{"compound": "Ce₃ZnN", "space_group": "#123", "system": "with the lattice vectors of La₃ZnN", "method": "SevenNet-0 (machine-learned potential)", "bulk modulus [GPa]": 27}
{"compound": "VGe₂", "space_group": "#139", "method": "DFT (LDA)", "bulk modulus [GPa]": 149}
{"compound": "ordered In₀.₆₂₅Ga₀.₃₇₅As", "space_group": "#12", "method": "MACE-MPA-0 (machine-learned potential)", "bulk modulus [GPa]": 67}
{"compound": "YScIn₆", "space_group": "#123", "method": "PET-MAD-S 1.6 (machine-learned potential)", "bulk modulus [GPa]": 55}
{"compound": "chalcopyrite CuAlSe₂", "space_group": "#122", "method": "SevenNet-0 (machine-learned potential)", "bulk modulus [GPa]": 64, "measured": "bulk modulus 84 GPa (chalcopyrite)"}
{"compound": "ordered Sr₀.₅Ca₀.₅AuSn", "space_group": "#164", "method": "PET-OMat-S (machine-learned potential)", "bulk modulus [GPa]": 48}
{"compound": "TaZrSe2", "space_group": "P63/mmc", "method": "DFT-PBEsol", "bulk modulus [GPa]": 103}
{"compound": "ordered Ba₀.₅Ca₀.₅PdSi", "space_group": "#99", "method": "MACE-MPA-0 (machine-learned potential)", "bulk modulus [GPa]": 33}